DFT results

Calculations on the band of the N-H stretch of hydrogen-bonded NH2 bonded to two Si (the higher in wavenumber of 2 such; one mode per cell) at the reacting site after the step N-H* + MoCl5 → N-MoCl4* + HCl on NH₂/NH-terminated β-Si₃N₄(0001) (6.0 NH₂ nm⁻², 6.0 NH nm⁻²) (1.5 nm² supercell) with PBEsol (remark: not checked against measurements; the product may have lower forms) yield an out-of-plane IR intensity per cell of 120 km/mol.
Calculations on the band of the rock of SiH2 bonded to two Ge (one mode per cell) at the reacting site after the step SiH2(g) → SiH2* (at neighbouring atoms of two dimers in one row (bare Ge and bare Ge)) on clean Si(001)-2×1 (2.4 nm² cell) with PBEsol (remark: not checked against measurements; the product may have lower forms; rough, from few k-points) yield an infrared intensity per cell, sum of the two in-plane polarizations of 1.5 km/mol.
Calculations on the band of the bend of OH bonded to Si (mixed with the Si-O stretch of OH bonded to Si; the lower in wavenumber of 2 such; one mode per cell) at the reacting site before the step O-H* + HfCl4 → O-HfCl3* + HCl on OH-terminated α-cristobalite SiO₂(101) with 4.9 single Si-OH groups per nm² (1.6 nm² supercell) with rev-vdW-DF2 (remark: not checked against measurements) yield an out-of-plane IR intensity per cell of 200 km/mol.